Simulation summary

| Compound | Space group | Case | Method | Remark | Average electron effective mass [m0] | measured |
|---|---|---|---|---|---|---|
| delta-gallium selenide | P63mc | shear strain of +4.5% between the [1-100] and [11-20] directions | GLLB-SC | doubtful | 0.35 | unstrained GaSe (phase not stated): electron mass = 0.5 m_e (in the basal plane) |
| rhombohedral MgHg2Zn2Se5 | R3m | - | MS0 | doubtful: the gap is so narrow that the bands may be inverted | 0.05 | - |
| monoclinic GeSi5 | P2/c | +3% biaxial strain parallel to (001), zero out-of-plane strain | BEEF-vdW | - | 0.28 | - |
| trigonal SiC (silicon carbide) | P3m1 | - | EV93 | - | 0.36 | SiC (phase not stated): electron mass = 0.6 m_e (mean value) |
| Rb3NbSeTe3 | R3m | - | rSCAN | - | 1.02 | - |
| orthorhombic MgHg5S6 | C222 | - | DFT-r2SCAN | - | 0.06 | - |
| monoclinic AuAsSe4 | C2/c | - | DFT-PBEsol | - | 0.53 | - |
| monoclinic C12H14N2O2Se4 | P21/c | - | DFT (LDA) | - | 2.69 | - |